With r2SCAN+rVV10, we obtain for PdZr₂Se₆ (palladium zirconium selenide) in C2/m a resistivity times mean free path along worst axis of 941 ×10⁻¹⁶ Ω m².
Calculations on the Nb-Ru-Rh-Pd compound NbRuRhPd in Pmmm with r2SCAN yield a resistivity times mean free path along worst axis of 11.0 ×10⁻¹⁶ Ω m².
Calculations on the Y-Au-Ga compound Y₂AuGa in P2₁/m with r2SCAN yield a resistivity times mean free path along worst axis of 85.4 ×10⁻¹⁶ Ω m².
With r2SCAN, we obtain for Pt₃AgB (platinum silver boride) in Imm2 a resistivity times mean free path along worst axis of 20.3 ×10⁻¹⁶ Ω m².
Calculations on YAuSi₂ (yttrium gold silicide) in P2₁/m with r2SCAN yield a resistivity times mean free path along worst axis of 55.5 ×10⁻¹⁶ Ω m².
Calculations on Yb₃Pd₄Ge₄ (ytterbium palladium germanide) in Immm with r2SCAN yield a resistivity times mean free path along worst axis of 32.0 ×10⁻¹⁶ Ω m² and a spin polarisation of current of 41 %.
With r2SCAN, we obtain for the V-Pd-Ag compound V₂Pd₈Ag in C2/m a resistivity times mean free path along worst axis of 17.4 ×10⁻¹⁶ Ω m² and a spin polarisation of current of -31 %.
Calculations on Fe3S8 in R-3 with r2SCAN yield a resistivity times mean free path along worst axis of 162 ×10⁻¹⁶ Ω m² and a spin polarisation of current of -100 %.